DFT results

DFT-r2SCAN gives Mg5Ag6Ge in Immm an optical dielectric constant (real part, 633 nm) of -18 and an ε″(633 nm) of 19.